Calculated properties

[r²SCAN+rVV10] hexagonal Mn₃C₆N₈S₃ [P6̄]: μ₀M (noncollinearity allowed) = 0.00 T, net magnetic moment per magnetic atom with unconstrained spin directions = 0.00 μB
[r²SCAN] MnRu2O6 [P42/mnm], (110) surface: ionization energy = 6.1 eV
[r²SCAN+U] monoclinic copper titanium oxide CuTi₂O₅ [C2/c]: K0 = 174 GPa
[r²SCAN] tetragonal Mn₂GaAl intermetallic [I4/mmm]: K0 = 102 GPa
[r²SCAN] triclinic gold tin carbide Au₇Sn₂C [P1̄]: atomic volume = 19 Å³/atom
[r²SCAN] FeRhAl2 [P4/nmm], (111) surface: specific surface energy = 1.9 J/m2
[r²SCAN] Ca3ScAlSb4 [P41]: total magnetic moment per atom = 0.0 μB per atom
[r²SCAN+rVV10] BiMoS3 [P3], no spin: formation energy per atom = -0.7 eV per atom
[r²SCAN+rVV10] trigonal titanium aluminum phosphide Ti₃AlP₄ [P3m1]: total magnetic moment per atom = 0.0 μB per atom
[r²SCAN] monoclinic gadolinium molybdenum oxide Gd₂MoO₅ [C2/m]: formation energy per atom = -3.2 eV per atom
[r²SCAN+U] tetragonal copper zinc beryllium oxide Cu₃ZnBeO₅ [P4₂mc]: maximum altermagnetic spin splitting = 0.88 eV, average altermagnetic spin splitting = 0.303 eV, altermagnetic (AM) stabilisation energy ΔE = min(E_non-AM) − min(EAM) = 0.6 meV per magnetic atom
[r²SCAN] orthorhombic silver scandium molybdenum oxide AgScMoO₅ [Pnma]: formation energy per atom = -2.3 eV per atom
[r²SCAN+U] triclinic lutetium nickel oxide Lu₂NiO₄ [P1̄]: calculated band-gap energy = 3.4 eV
[r²SCAN+U] triclinic Cr₂GeO₅ [P1̄]: ρ_calc = 5.05 g/cm³, decomposition energy (negative if stable) = 1 meV atom⁻¹
[r²SCAN+U] orthorhombic magnesium niobium vanadium oxide MgNb₂V₂O₈ [P2₁2₁2]: formation energy per atom = -2.7 eV per atom
[r²SCAN+U] orthorhombic CaV₂O₁₀P₂ [Fdd2]: calculated direct band gap = 1.69 eV
[r²SCAN+U] monoclinic copper cadmium oxide CuCd₂O₃ [P2₁/c] (remark: the magnetic order is undecided): maximum on-site magnetic moment = 0.67 μB, saturation magnetization = 0.00 T, energy by which FM order is favored over the best competing order = -1 meV per magnetic atom
[r²SCAN+U+rVV10] rhombohedral manganese ferrite [R3̄m]: maximum on-site magnetic moment = 4.06 μB, saturation magnetization = 0.00 T, energy by which FM order is favored over the best competing order = -250 meV per magnetic atom; vs measured: MnFe2O4 (Fd-3m): saturation magnetisation = 0.515 T (298 K); MnFe2O4 (spinel, Fd-3m): ordered moment = 4.6 μB (powder, for Mn, 4.2 K, mean over tetrahedral A site, about 81% Mn, rest Fe, neutron diffraction)
[r²SCAN] tetragonal calcium yttrium phosphide Ca₂YP [P4/nmm]: formation energy per atom = -0.9 eV per atom
[r²SCAN] MnFeB [Cmcm], (150) surface: specific surface energy = 2.5 J/m2
[PET-MAD, harmonic, on a structure that the potential relaxed and DFT didn't] monoclinic AuZn₂Bi intermetallic [Cm]: MLIP-predicted lowest ω_opt(Γ) (< 0 if imaginary) = -6 cm-1, MLIP highest zone-center phonon frequency without the non-analytical correction = 189 cm-1, MLIP-predicted frequency of the softest cell-doubling mode (negative for an unstable mode) = -33 cm-1, largest imaginary phonon frequency from a machine-learning potential (given as negative, 0 if none) = -33 cm-1, maximum phonon frequency (machine-learning potential) = 191 cm-1
[r²SCAN] rhombohedral nickel iron sulfide NiFe₂S₃ [R3̄c]: formation energy per atom = -0.4 eV per atom
[r²SCAN+rVV10] monoclinic NbO₄SeF [C2/c]: ρ_calc = 4.47 g/cm³, decomposition energy (negative if stable) = 30 meV atom⁻¹, cohesive energy Ec = 5.18 eV per atom
[r²SCAN+U] monoclinic lanthanum vanadium oxide LaV₃O₆ [P2₁/c]: total magnetic moment per atom = 0.0 μB per atom